Simulation summary

When the (100) facet of tetragonal ThOS (P4/nmm) (7.9 Å slab) is calculated with HSE06, the electron affinity is 2.33 eV. When the (001) facet of cubic ZrOS (11.5 Å slab) is calculated with PBE, the electron affinity is 2.90 eV.